Al4HfRh5 (space group No. 123); DFT-r2SCAN; EFG Vzz (Hf): -15.8 ×10²¹ V/m²; EFG asymmetry parameter η at the Hf site: 0.00; Hf NQCC (absolute value): 1288 MHz; position of the highest-frequency peak in the hafnium NQR spectrum: 276 MHz